DFT results

H diffusion along the coincidence interface of Cu(111) with Ti(0001), matched at 4:3 surface cells, rotated by 30°, Ti strained by -0.6% and -0.6%
functional: DFT-r2SCAN
remark: this method missed its lab check; an idealized interface; the defect probably lies lower away from the interface
excess energy of H on an interstitial site over the most favorable H configuration there: 0.00 eV